Simulation summary

When CaLaCo4As4 (P4/mmm, #123) is calculated with WC, the density of states within about 0.2 eV of the Fermi level is 0.587 states/eV per atom, the spin polarisation near the Fermi level is 6.84 % and the largest spin moment on one atom is 0.719 μB.
We ran r²SCAN on CaIn2GeO6 (R-3) (R-3 order with 20% unlike pairs) and found that its energy relative to the R-3 order with 40% unlike pairs is -11.66 meV/atom.
We ran MS0 on silver aluminate (P63/mmc, #194) (+1.2% (11-20) biaxial strain) and found that its median energy of the optical transitions is 4.867 eV, its energy relative to the unstrained cell is 3.777 meV/atom and its mean in-plane stress, positive in tension is 4.840 GPa.
We ran DD-RSH-CAM on selenium dioxide (C2/c, #15) and found that its computed smallest direct gap is 5.819 eV.